Simulation summary

rhombohedral LiNbO3 [R3c], LiNbO3-type structure, in uniaxial strain normal to (10-10), lateral lattice held by r²SCAN => bond distance r_Li–O (bond with the largest elongation, ε_tensile = 0%) 2.049 Å, bond distance r_Li–O (bond with the largest elongation, ε_tensile = 1.2%) 2.078 Å, bond distance r_Li–O (bond with the largest elongation, ε_tensile = 3%) 2.132 Å, bond distance r_Li–O (bond with the largest elongation, ε_tensile = 6%) 2.237 Å, bond distance r_Li–O (bond with the largest elongation, ε_tensile = 7.5%) 2.339 Å, bond distance r_Li–O (bond with the largest elongation, ε_tensile = 8.2%) 2.448 Å
rhombohedral LiTaO3 [R3c], LiNbO3-type structure, in biaxial tension in (10-10), equal strains in the plane, free along its normal by r²SCAN => bond distance r_Li–O (bond with the largest elongation, ε_biaxial = 0%) 2.034 Å, bond distance r_Li–O (bond with the largest elongation, ε_biaxial = 0.8%) 2.062 Å, bond distance r_Li–O (bond with the largest elongation, ε_biaxial = 2%) 2.112 Å, bond distance r_Li–O (bond with the largest elongation, ε_biaxial = 4%) 2.235 Å